Computed values

Formula & System & Functional & Remark & Result \\
\hline
α-cristobalite SiO2(101) surface with 4.9 single silanol groups per nm² & band of the symmetric C-H stretch of CH3 bonded to N (5 modes per cell) at the reacting site after the step La-O-H* + Hf(NMe2)4 → La-O-Hf(NMe2)3* + HNMe2 (earlier: LaCp3 binds at O-H and loses Cp as CpH, then H2O replaces the grafted group's Cp with OH, releasing CpH (twice)), 1.6 nm² supercell & r2SCAN+rVV10 & such values missed their lab check in r2SCAN+rVV10; other bonds also changed, which the equation doesn't show; the product may have lower forms & lower end of the band's harmonic frequency range 2917 1/cm; highest harmonic normal-mode frequency within the band 2935 1/cm \\
β-Si3N4(0001) covered with NH2 (6.0 nm⁻²) and NH (6.0 nm⁻²) & band of the antisymmetric C-H stretch of CH3 bonded to C (12 modes per cell) at the reacting site after the step N-H* + Mo(NtBu)2(NMe2)2 → N-Mo(NtBu)2(NMe2)* + HNMe2, 1.5 nm² supercell & r2SCAN+rVV10 & such values missed their lab check in r2SCAN+rVV10; the product may have lower forms & lower end of the band's harmonic frequency range 3084 1/cm; highest harmonic normal-mode frequency within the band 3107 1/cm \\
otherwise hydrogen-terminated Si(110) surface & band of the rock of CH3 bonded to Si (mixed with the wag of SiH2 bonded to C and Ge; 2 modes per cell) at the reacting site after the step SiH3CH3(g) → SiH2CH3* + H* (at two bonded surface atoms (bare Ge and bare Ge)), 1.3 nm² supercell & r2SCAN+rVV10 & the product may have lower forms & lower end of the band's harmonic frequency range 868 1/cm; highest harmonic normal-mode frequency within the band 890 1/cm; harmonic vibrational frequency for an electric field normal to the surface 868 1/cm; infrared absorption wavenumber (harmonic approx., in-plane field) 876 1/cm \\